DFT results

zb-AlN supercell whose cation sublattice is 4.17% titanium and whose anion sublattice is 4.17% carbon, stress-free, one quasi-random Al46Ti2C2N46 cell by r²SCAN+rVV10 -> mean Bader charge on Al atoms 2.49 e, mean Bader charge on Ti atoms 1.92 e, mean Bader charge on C atoms -2.55 e, mean Bader charge on N atoms -2.46 e
clean Si(100)-p(2×2) with buckled dimers, Br atom (bonded to Si of the surface) of reacted TiBr4 (split into Br3Ti (on Si) and Br (on Si)), coverage 0.85 per nm² by PBEsol ΔSCF on r²SCAN+rVV10 geometries (remark: not checked against measurements; other products may be lower) -> Br 3d5/2 XPS chemical shift referenced to the Br atom bonded to Ti in the free TiBr₄ molecule -2.13 eV
gallium nitride (P6₃mc), N-site As at the (0001) ESF, charge 0 by r2SCAN -> arsenic Bader net charge at the nearest site to the fault plane -1.00 e, distance between arsenic and its closest atom, for As on the site nearest the fault plane 2.249 Å, QTAIM charge of As at a site remote from the fault -1.02 e, shortest bond length of As in the bulk-like region away from the fault 2.251 Å, relaxation volume Ω_rel in the bulk-like region distant from the fault 17.2 Å3
clean β-Si₃N₄(101̄0) surface, etch step CH3Cl(g) → CH3 (on 1 N) + Cl (on 1 Si), with the surface's N-Si parted (CH3Cl breaking its C-Cl bond), 1.32 nm² cell by rev-vdW-DF2//r²SCAN+rVV10 (remark: not checked against measurements) -> adsorption energy ΔE_ads of the unreacted species (more negative = more strongly bound) -1.17 eV, product energy minus the sum of the isolated reactant energies -4.05 eV